crystal & method & n-type Schottky barrier height [eV] & work of separation W$_{sep}$ [J m⁻²] & Fermi level depth in the slab's bands [eV] & log₁₀(p-type contact resistivity ρ$_c$) [Ω cm²] \\
\hline
Sc$_3$Si$_5$ contact to 3 × 10²⁰ cm⁻³ doped Si with Ca first and 3/3 B in atomic plane 2 & LDA & 0.558 & 2.45 & 0.085 & -9.23 \\
NiSi$_2$–Si junction (type A, Co layer first, P fraction 1/3 in atomic layer 0, doping density N = 3 × 10²⁰ cm⁻³) & LDA & 0.291 & 2.62 & 0.00 & -8.98 \\